DFT results

| formula | system | theory | shortest bond length between an C atom of the adsorbate and an Pd atom of the surface [Å] |
|---|---|---|---|
| CO on unpassivated, bare Pd(111) | intact molecule, surface coverage 0.95 nm^-2 | RPBE | 2.07 |